Simulation summary

germanium in place of an zirconium atom in amorphous ZrB2, mean over sites / PBEsol on r2SCAN geometries (remark: not checked against measurements; a learned potential made the glass; some hops differ from the host atom's; sites were chosen for an easy hop of the host's atom) / binding energy of the solute–V_Zr pair at neighbouring sites (positive = bound) 0.20 eV